DFT results

tetragonal CsNa2PS4 (I-42m) by r2SCAN+rVV10 => average QTAIM charge of Cs 0.79 e, average QTAIM charge of Na 0.86 e, average QTAIM charge of P 1.61 e, average QTAIM charge of S -1.03 e
monoclinic La6Ge2SiSe3 (C2/m) by r2SCAN+rVV10 => average QTAIM charge of La 1.60 e, average QTAIM charge of Ge -1.82 e, average QTAIM charge of Si -1.84 e, average QTAIM charge of Se -1.37 e
Sc2MnNi9 (P4/mmm) by r²SCAN => average QTAIM charge of Sc 1.50 e, average QTAIM charge of Mn 0.68 e, average QTAIM charge of Ni -0.41 e
AcOBr (P4/nmm) by r²SCAN => average QTAIM charge of Ac 2.23 e, average QTAIM charge of O -1.45 e, average QTAIM charge of Br -0.79 e
orthorhombic La2MoC2 (Pnma) by r²SCAN => average QTAIM charge of La 1.45 e, average QTAIM charge of Mo 0.54 e, average QTAIM charge of C -1.72 e
orthorhombic Y3Pd3InAl2 (Amm2) by r²SCAN => average QTAIM charge of Y 1.67 e, average QTAIM charge of Pd -2.04 e, average QTAIM charge of In -0.34 e, average QTAIM charge of Al 0.73 e
monoclinic BaAg3Sb2 (C2/m) by r2SCAN+rVV10 => average QTAIM charge of Ba 1.30 e, average QTAIM charge of Ag -0.08 e, average QTAIM charge of Sb -0.53 e
ScIrO4 (P21/c) by r²SCAN => average QTAIM charge of Sc 2.13 e, average QTAIM charge of Ir 2.08 e, average QTAIM charge of O -1.05 e
tetragonal CuAu2Zn (I4/mmm) by r²SCAN => average QTAIM charge of Cu 0.35 e, average QTAIM charge of Au -0.50 e, average QTAIM charge of Zn 0.66 e
cubic V6GaAs (Pm-3) by r²SCAN => average QTAIM charge of V 0.44 e, average QTAIM charge of Ga -1.14 e, average QTAIM charge of As -1.50 e
Mg2CuAuSb2 (Pm) by r²SCAN => average QTAIM charge of Mg 1.63 e, average QTAIM charge of Cu -0.63 e, average QTAIM charge of Au -1.44 e, average QTAIM charge of Sb -0.59 e
Ca2Ni2Au (Immm) by r²SCAN => average QTAIM charge of Ca 1.33 e, average QTAIM charge of Ni -0.69 e, average QTAIM charge of Au -1.27 e
rhombohedral ScMg2Zn9 (R-3m) by r²SCAN => average QTAIM charge of Sc 1.51 e, average QTAIM charge of Mg 1.57 e, average QTAIM charge of Zn -0.52 e
orthorhombic Y6RuIr5 (Immm) by r²SCAN => average QTAIM charge of Y 1.67 e, average QTAIM charge of Ru -1.28 e, average QTAIM charge of Ir -1.74 e
orthorhombic Y8Ru3Au2 (Cmmm) by r²SCAN => average QTAIM charge of Y 1.46 e, average QTAIM charge of Ru -2.31 e, average QTAIM charge of Au -2.38 e
triclinic Fe2O(SO4)2·7H2O (P-1) by r2SCAN+U+rVV10 => average QTAIM charge of Fe 2.01 e, average QTAIM charge of H 0.65 e, average QTAIM charge of S 4.09 e, average QTAIM charge of O -1.33 e
orthorhombic Ti6CuGa5 (Cmmm) by r²SCAN => average QTAIM charge of Ti 0.99 e, average QTAIM charge of Cu -0.97 e, average QTAIM charge of Ga -1.00 e
tetragonal Mg5ZnIn (P4/mmm) by r²SCAN => average QTAIM charge of Mg 1.12 e, average QTAIM charge of Zn -2.87 e, average QTAIM charge of In -2.75 e
La2W2N5 (P4/mmm) by r²SCAN => average QTAIM charge of La 1.90 e, average QTAIM charge of W 2.07 e, average QTAIM charge of N -1.59 e
hexagonal Yb4OCl6 (P63mc) by r²SCAN => average QTAIM charge of Yb 1.60 e, average QTAIM charge of O -1.45 e, average QTAIM charge of Cl -0.83 e
Zr2Cu (I4/mcm) by r²SCAN => average QTAIM charge of Zr 0.66 e, average QTAIM charge of Cu -1.30 e
orthorhombic C2H7N7O3 (Fdd2) by r2SCAN+rVV10 => average QTAIM charge of C 1.03 e, average QTAIM charge of H 0.33 e, average QTAIM charge of O -0.58 e, average QTAIM charge of N -0.38 e
triclinic C15H13NO7S (P-1) by r2SCAN+rVV10 => average QTAIM charge of C 0.18 e, average QTAIM charge of H 0.08 e, average QTAIM charge of O -1.03 e, average QTAIM charge of N 0.37 e, average QTAIM charge of S 3.15 e
rhombohedral K2CeTe3O12 (R-3m) by r²SCAN => average QTAIM charge of K 0.93 e, average QTAIM charge of Ce 2.46 e, average QTAIM charge of Te 3.50 e, average QTAIM charge of O -1.23 e
rhombohedral IrPt4 (R-3m) by r²SCAN => average QTAIM charge of Ir 0.11 e, average QTAIM charge of Pt -0.03 e
CaCu3Al2 (Cmmm) by r²SCAN => average QTAIM charge of Ca 1.37 e, average QTAIM charge of Cu -1.00 e, average QTAIM charge of Al 0.81 e
monoclinic Y2Ti4Cu3N3 (C2/c) by r²SCAN => average QTAIM charge of Y 1.66 e, average QTAIM charge of Ti 1.44 e, average QTAIM charge of Cu -1.14 e, average QTAIM charge of N -1.89 e
In4Te3Se (P2/c) by r2SCAN+rVV10 => average QTAIM charge of In 0.72 e, average QTAIM charge of Te -0.66 e, average QTAIM charge of Se -0.90 e
orthorhombic rubidium metaarsenite (Pbcm) by r²SCAN => average QTAIM charge of Rb 0.86 e, average QTAIM charge of As 1.67 e, average QTAIM charge of O -1.27 e
tetragonal Ba3SrI8 (I4/mmm) by r2SCAN+rVV10 => average QTAIM charge of Ba 1.53 e, average QTAIM charge of Sr 1.60 e, average QTAIM charge of I -0.77 e
tetragonal Pd5Cu2Au (I4/mmm) by r²SCAN => average QTAIM charge of Pd -0.09 e, average QTAIM charge of Cu 0.35 e, average QTAIM charge of Au -0.25 e
monoclinic C6H13FO5 (P21) by r2SCAN+rVV10 => average QTAIM charge of C 0.51 e, average QTAIM charge of H 0.28 e, average QTAIM charge of O -1.20 e, average QTAIM charge of F -0.68 e